Calculated properties

With DFT (r2SCAN), we obtain for LaCo2GeN (space group Cmcm) a minimum swap energy ΔE_swap over pairs of unlike atoms of 1.66 eV.

Calculations on ScMn4P2 (space group P42/mnm) with DFT (r2SCAN) yield a minimum swap energy ΔE_swap over pairs of unlike atoms of 3.08 eV.

Calculations on Hf2InN (space group P6_3/mmc) with DFT (r2SCAN) yield a minimum swap energy ΔE_swap over pairs of unlike atoms of 3.48 eV.

Calculations on As2Te2S (space group R-3m) with HSE06+D3 yield a minimum swap energy ΔE_swap over pairs of unlike atoms of 0.61 eV.

With DFT (r2SCAN), we obtain for CaHfN2 (space group R-3m) a minimum swap energy ΔE_swap over pairs of unlike atoms of 1.42 eV.

Calculations on Cd2GeSiP4 (space group I-4) (elements: metals) with r2SCAN+rVV10 yield a minimum swap energy ΔE_swap over pairs of unlike atoms of 0.03 eV.

Calculations on SrAu2Zn4 (space group Pnma) (elements: metals) with DFT (r2SCAN) yield a minimum swap energy ΔE_swap over pairs of unlike atoms of 0.09 eV.

Calculations on Li3LaAs2 (space group P-3m1) with DFT (r2SCAN) yield a minimum swap energy ΔE_swap over pairs of unlike atoms of 2.47 eV.

Calculations on SrCu2O2 (space group I4_1/amd) with DFT (r2SCAN) yield a minimum swap energy ΔE_swap over pairs of unlike atoms of 2.07 eV.

With DFT (r2SCAN), we obtain for CaFe5As3 (space group P21/m) a minimum swap energy ΔE_swap over pairs of unlike atoms of 2.10 eV.

Calculations on Y2Ni15Cu2 (space group R-3m) with DFT (r2SCAN) yield a minimum swap energy ΔE_swap over pairs of unlike atoms of 0.08 eV.

Calculations on Ag2AlBSe4 (space group I-4) with DFT (r2SCAN) yield a minimum swap energy ΔE_swap over pairs of unlike atoms of 0.30 eV.